{"formula": "cubic gallium monoarsenide", "case": "tin substitutional on arsenic, charge 0, spin 1/2, about C1 symmetry, nucleus: Ga with 3 As at 2.43 to 2.45 Å and 1 Sn at 2.65 Å, 2.65 Å from the atom with the most spin", "xc": "DD-PBE0 on HSE06 geometries", "remark": "probably depends on the cell's size; sensitive to the k-mesh", "atomic spin population (Voronoi partitioning) [electrons]": 0.111}
{"formula": "4H-carborundum", "case": "scandium substitutional on silicon, 4H polytype, charge 0, spin 1/2, on the quasi-cubic site of Si, about Cs symmetry, nucleus: Sc with 4 C at 2.10 to 2.16 Å, part of the defect, 2.16 Å from the atom with the most spin", "xc": "DD-PBE0 on HSE06 geometries", "atomic spin population (Voronoi partitioning) [electrons]": 0.101}
{"formula": "diamond-cubic germanium", "case": "antimony–vacancy pair (E center) (Sb_Ge–V_Ge), at the measured lattice, charge -2, spin 1/2, about Cs symmetry, nucleus: Ge with 4 Ge at 2.46 to 2.53 Å, 2.53 Å from the atom with the most spin, mean of 2 alike", "xc": "DD-PBE0 on HSE06 geometries", "remark": "probably depends on the cell's size", "atomic spin population (Voronoi partitioning) [electrons]": 0.054}
{"formula": "diamond cubic elemental silicon", "case": "zinc-cobalt pair (Zn_Si–Co_i), charge -1, spin 1, about C3v symmetry, nucleus: Si with 4 Si at 2.35 to 2.36 Å, 4.53 Å from the atom with the most spin, mean of 3 alike", "xc": "PBEsol on HSE06 geometries", "atomic spin population (Voronoi partitioning) [electrons]": 0.005}
{"formula": "m-hafnium(IV) oxide", "case": "calcium-tantalum pair (Ca_Hf–Ta_Hf), charge -2, spin 1/2, about C1 symmetry, nucleus: Ta with 7 O at 1.96 to 2.26 Å, part of the defect and with the most spin", "xc": "PBEsol on HSE06 geometries", "atomic spin population (Voronoi partitioning) [electrons]": 0.530}
{"formula": "hafnon (hafnium(IV) silicate)", "case": "lanthanum substitutional on hafnium, charge +1, spin 1, about C1 symmetry, nucleus: Si with 4 O at 1.60 to 1.65 Å, 1.65 Å from the atom with the most spin, mean of 2 alike", "xc": "HSE06", "remark": "the defect's images may have set the spin's place", "atomic spin population (Voronoi partitioning) [electrons]": -0.008, "s-orbital spin population in the atom's PAW sphere [electrons]": -0.003, "integrated p spin density inside the atomic PAW sphere [electrons]": -0.007}
{"formula": "zirconium(IV) silicate", "sg": "No. 141", "case": "nitrogen-nitrogen pair (N_O–N_O), charge +1, spin 1/2, about C1 symmetry, nucleus: Si with 3 O at 1.60 to 1.61 Å and 1 N at 1.78 Å, 1.78 Å from the atom with the most spin", "xc": "DD-PBE0 on HSE06 geometries", "remark": "a lower, rearranged state exists", "atomic spin population (Voronoi partitioning) [electrons]": 0.011}
{"formula": "hexagonal gallium mononitride", "case": "ruthenium at an interstitial site, charge +1, spin 1/2, about Cs symmetry, nucleus: N with 4 Ga at 1.92 to 2.03 Å and 1 Ru at 2.50 Å, 2.5 Å from the atom with the most spin", "xc": "r²SCAN on HSE06 geometries", "remark": "this charge is never the stable one", "atomic spin population (Voronoi partitioning) [electrons]": 0.132}
{"formula": "rutile tin(IV) oxide", "case": "aluminum-antimony pair (Al_Sn–Sb_Sn), charge +1, spin 1/2, about C1 symmetry, nucleus: Sn with 6 O at 2.06 to 2.11 Å, 3.67 Å from the atom with the most spin", "xc": "r²SCAN on HSE06 geometries", "atomic spin population (Voronoi partitioning) [electrons]": -0.001}
{"formula": "zinc-blende Si0.5Ge0.5", "sg": "No. 216", "case": "mercury substitutional on silicon, an ordered alloy, charge +1, spin 3/2, about Td symmetry, nucleus: Ge with 3 Si at 2.38 Å and 1 Hg at 2.59 Å, 2.59 Å from the atom with the most spin, mean of 4 alike", "xc": "r²SCAN on HSE06 geometries", "remark": "the ground state is unsure; probably depends on the cell's size; sensitive to the k-mesh", "atomic spin population (Voronoi partitioning) [electrons]": 0.217}
{"formula": "baddeleyite (zirconium(IV) oxide)", "case": "aluminum-vacancy pair (Al_Zr–V_O), charge 0, spin 1/2, on the O site with 3 Zr at a mean 2.09 Å, about C1 symmetry, nucleus: Zr with 6 O at 2.04 to 2.26 Å, with the most spin", "xc": "DD-PBE0 on HSE06 geometries", "atomic spin population (Voronoi partitioning) [electrons]": 0.349}
{"formula": "HfZrO4", "sg": "Pc", "case": "Al on Hf's site next to Ti on Hf's site, polar orthorhombic phase, Hf and Zr in alternate (001) planes, charge -2, spin 1/2, about C1 symmetry, nucleus: O with 2 Zr at 2.09 to 2.22 Å, 1 Al at 2.10 Å and 1 Ti at 2.12 Å, 2.12 Å from the atom with the most spin", "xc": "r²SCAN on HSE06 geometries", "atomic spin population (Voronoi partitioning) [electrons]": 0.017}
{"formula": "sapphire (aluminum(III) oxide)", "case": "molybdenum at an interstitial site, charge +2, spin 1, about S6 symmetry, nucleus: Mo with 6 O at 2.07 Å and 2 Al at 2.30 Å, part of the defect and with the most spin", "xc": "HSE06", "atomic spin population (Voronoi partitioning) [electrons]": 1.540, "s-orbital spin population in the atom's PAW sphere [electrons]": 0.005, "integrated p spin density inside the atomic PAW sphere [electrons]": -0.001, "d-projected spin magnetization within the atom's PAW sphere [electrons]": 1.392, "f-electron spin density integrated over the atomic PAW sphere [electrons]": 0.001}
{"formula": "zinc-blende GaP", "sg": "F-43m", "case": "Te on P's site next to a vacancy of Ga, charge +1, spin 3/2, about C3v symmetry, nucleus: P with 4 Ga at 2.36 Å, 3.79 Å from the atom with the most spin, mean of 6 alike", "xc": "HSE06", "remark": "the ground state is unsure", "atomic spin population (Voronoi partitioning) [electrons]": 0.045, "s-orbital spin population in the atom's PAW sphere [electrons]": 0.002, "integrated p spin density inside the atomic PAW sphere [electrons]": 0.028}
{"formula": "β-trisilicon tetranitride", "sg": "No. 176", "case": "iridium substitutional on silicon, charge -1, spin 1, about Cs symmetry, nucleus: Ir with 5 N at 1.94 to 2.51 Å, part of the defect and with the most spin", "xc": "HSE06", "remark": "the ground state is unsure", "atomic spin population (Voronoi partitioning) [electrons]": 1.212, "s-orbital spin population in the atom's PAW sphere [electrons]": 0.057, "integrated p spin density inside the atomic PAW sphere [electrons]": 0.034, "d-projected spin magnetization within the atom's PAW sphere [electrons]": 1.061}
{"formula": "diamond (carbon)", "case": "yttrium at a substitutional site, charge +2, spin 3/2, about C3v symmetry, nucleus: Y with 12 C at 2.00 to 2.61 Å, part of the defect, 2.0 Å from the atom with the most spin", "xc": "PBEsol on HSE06 geometries", "remark": "the ground state is unsure", "atomic spin population (Voronoi partitioning) [electrons]": 0.284}